First-principles data

When extra O atom at an interstitial site near the amorphous Al2O3/amorphous InGa3Zn2O8 interface (layer: amorphous Al2O3, distance from interface 1: 3.6 Å, bonded atoms: 1 Al + 1 O (charge +1), 4 Al (charge -2)) is calculated with HISS (remark: one site in one model; shallow levels aren't counted), the stable charge state at the VBM of amorphous InGa3Zn2O8 is 1 e and the equilibrium charge state at EF = EC in a-InGa3Zn2O8 is -2 e.